Computed values

- aluminum nitride, Ge_Al–Si_Al pair, charge +1, spin 1/2, about Cs symmetry, nucleus: N with 1 Si at 1.72 Å, 2 Al at 1.89 Å and 1 Ge at 2.24 Å, 2.24 Å from the atom with the most spin: PBEsol on HSE06 geometries (remark: this charge is never the stable one) isotropic hyperfine parameter A_iso of ¹⁴N 84.4 MHz, ¹⁴N dipolar HFCC A_dip (A∥ = A_iso + 2A_dip) 9.03 MHz, ¹⁴N NQCC -0.84 MHz, spin density integrated over the atom's Voronoi cell 0.207 electrons
- wurtzite GaN in P63mc, In on Ga's site next to Li on Ga's site, charge 0, spin 1, about C1 symmetry, nucleus: N with 3 Ga at 1.94 to 1.95 Å and 1 Li at 2.24 Å, 3.55 Å from the atom with the most spin: r2SCAN on HSE06 geometries (remark: in a test radical the isotropic part was over 25% off the all-electron value) isotropic hyperfine parameter A_iso of ¹⁴N 22.1 MHz, ¹⁴N dipolar HFCC A_dip (A∥ = A_iso + 2A_dip) 15.1 MHz
- h-boron nitride, point defect V_B, at the measured lattice, charge 0, spin 1/2, about C2v symmetry, nucleus: N with 3 B at 1.45 to 1.46 Å, 4.42 Å from the atom with the most spin, mean of 2 alike: PBEsol on HSE06 geometries (remark: may be spin-contaminated) isotropic hyperfine parameter A_iso of ¹⁴N -7.08 MHz, ¹⁴N dipolar HFCC A_dip (A∥ = A_iso + 2A_dip) -2.20 MHz, ¹⁴N NQCC 0.59 MHz, spin density integrated over the atom's Voronoi cell -0.035 electrons